Simulation summary

* AlCoNi₂ in P3m1, 2.5 GPa: PET-OMat-S (machine-learned potential) V/N 11 Å3/atom
* AlInGa6As8 in I-42m, -1% uniaxial strain along [100]: LDA V/N 23 Å3/atom
* Au₂CoF₈ in P2₁/c: PBE+U largest atomic spin magnetic moment 2.790 Bohr magnetons
* MnCuNaF₆ in P4₂nm: r2SCAN magnetization M 0.3 μ_B/atom
* InBNP in P3m1: TPSS D(E) averaged from about 0.2 eV below to about 0.2 eV above EF 0.366 states/eV per atom
* In₄AuCo₇ in P2/m: r2SCAN magnetization M 0.8 μ_B/atom
* PtLa₂SiO₆ in P4/mmm: PBE V/N 13 Å3/atom
* W₂Ta₂Se₇Te in P1, uniaxially strained by +2.4% along [001]: r²SCAN+D3(BJ) longest center-to-vertex distance in the Se coordination polyhedron 2.613 Å, average strain perpendicular to the loading direction -0.367 %
* GeSnO₄ in C2: HSE06 calculated direct band gap 4.157 eV
* BiSbS₃, nanosheet, biaxial in-plane strain ε = +3%: LDA conduction-band effective mass 0.14 m_0
* FeV₃Zr₂ in R3̄m: WC heat of formation -0.1 eV per atom
* Ge5Si9 in R3m: GFN1-xTB (tight binding) calculated direct band gap 0.953 eV
* Pt₅Se₄ in P2₁/c, (001) in-plane biaxial strain of -3%: r2SCAN longest center-to-vertex distance in the Pt coordination polyhedron 2.690 Å, ε⊥ (normal to the (001) plane) 3.064 %
* Sn₂S₃Se in Cm, 6 GPa: r²SCAN+D3(BJ) (remark: doubtful) directionally averaged hole effective mass (harmonic mean) 0.706 m_0
* AgMo₃ in Pm3̄n: PBE theoretical density 10.28 g/cm3, mean distance to the closest neighbouring atom 2.593 Å, cell length a 5.038 Å, average Ag-site bond length (12 nearest neighbors) 2.816 Å
* VTi₂ZrSi₄ in Pmmm: LDA lowest q = 0 optical phonon frequency ν_opt (minus sign if imaginary) 64.26 cm⁻¹